GeO (germanium monoxide) (P4/nmm), under an applied pressure of 0.5 GPa; GW (G0W0 from PBE); calculated bandgap energy: 1.3 eV
GaP (gallium phosphide) (R-3m), under an applied pressure of 8 GPa; GW (G0W0 from PBE); calculated bandgap energy: 1.2 eV [expt.: GaP (phase not stated) at ambient pressure: band gap = 2.26 eV (near room temperature)]